{"compound": "glassy (SiO2)0.726(Al2O3)0.236(B2O3)0.038", "method": "r2SCAN+rVV10", "remark": "a learned potential made the glass", "density [g/cm³]": 2.449, "Young's modulus [GPa]": 77.2, "mean coordination of the cations": 4.03, "mean bond length [Å]": 1.672, "formation energy [eV/atom]": -2.99}